ZnCd₄SeTe₄ (Cm), neutral missing Cd atom (site 3 of 4), 30-atom simulation cell
functional: HSE06 hybrid DFT
remark: doubtful: the moment doesn't fit the electron count, so bands are partly filled on this k-mesh
theoretical maximum gap around the Fermi energy: 1.362 eV
theoretical gap between the highest occupied and lowest unoccupied levels: 0.000 eV
total spin magnetic moment of the cell: 1 Bohr magnetons
maximum local spin moment: 0.276 Bohr magnetons

β-ZnC₂O₄
functional: r2SCAN+rVV10
theoretical maximum gap around the Fermi energy: 3.670 eV
theoretical gap between the highest occupied and lowest unoccupied levels: 3.670 eV